ordered ZrIn0.5Al0.5 in #119 / PBEsol (remark: without LO-TO splitting) / ω_max(Γ) 274 cm^-1